Computed values

According to r²SCAN+rVV10, the ligand transfer O* + BBr3 → O-BBr2* + Br*, which hands Br to a top Zn atom (originally bonded to 3 O) on adsorbate-free wurtzite ZnO(10-10) (surface area of 1.34 nm² per cell) has a length of the newly formed Br-Zn bond in the product of 2.45 Å and a length of the newly formed B-O bond in the product of 1.32 Å.